We ran r2SCAN+rVV10 with HSE06 band edges on trigonal CaSb$_{2}$O$_{6}$(10-12) covered by tetragonal WO$_{3}$(001) and found that its valence band offset E$_{v}$(film) − E$_{v}$(substrate) is -0.404 eV and its conduction band offset E$_{c}$(film) − E$_{c}$(substrate) is -3.54 eV.
When hexagonal WN(0001)/face-centered cubic Al(111) is calculated with r2SCAN+rVV10, the work of separation is 5.25 J m⁻², the minimum interfacial distance is 2.75 Å and the V$_{CPD}$ is 1.25 eV.
We ran r2SCAN+rVV10 on cubic CaO(100)/apatite Ca$_{5}$P$_{3}$O$_{12}$F(11-20) and found that its work of separation is 0.682 J m⁻², its minimum interfacial distance is 2.22 Å and its interfacial dipole shift is 0.108 eV.
When hexagonal InSc$_{3}$O [P6$_{3}$/mmc] is calculated with DFT-r2SCAN, the bulk modulus B is 90 GPa.
When cubic LaNi$_{2}$(110)/orthorhombic Sr$_{2}$SnS$_{4}$(100) is calculated with r2SCAN+rVV10 (remark: this method failed a lab check: work of separation), the work of separation is 2.14 J m⁻².
We ran r2SCAN+rVV10 on P63/mmc Ti(10-10) on Fm-3m MgO(100) and found that its minimum interfacial distance is 2.09 Å and its interfacial dipole shift is 2.05 eV.
We ran r2SCAN+rVV10 on Pbam Y4C5(010) on F-43m ZnS(110) (remark: this method failed a lab check: work of separation) and found that its work of separation is 1.72 J m⁻².
When hexagonal V$_{2}$AlC(0001) deposited on monoclinic HfZrO$_{4}$(102) [ferroelectric hafnia (210)] is calculated with r2SCAN+rVV10 with HSE06 band edges (remark: this method failed a lab check: a barrier's change between two metals on one substrate), the n-SBH is 1.24 eV and the p-SBH is 4.48 eV.
We ran r2SCAN+rVV10 on NaCl-type TbAs(100)/cubic SrS(100) (remark: this method failed a lab check: work of separation) and found that its work of separation is 1.37 J m⁻².
When Ta3WNiSi [Cmm2] is calculated with DFT-PBEsol, the magnetization M is 0.00 Bohr magnetons per atom.
We ran r2SCAN+rVV10 with HSE06 band edges on R-3c InF3(0001) on P63/mmc MoTe2(0001) and found that its valence band offset E$_{v}$(film) − E$_{v}$(substrate) is -4.33 eV and its conduction band offset E$_{c}$(film) − E$_{c}$(substrate) is 0.903 eV.
We ran r2SCAN+rVV10 with HSE06 band edges on the NbC(100)–MoSe$_{2}$ monolayer interface (remark: this method failed a lab check: a barrier's change between two contacts, against spectra) and found that its n-SBH is 0.307 eV and its p-SBH is 1.50 eV.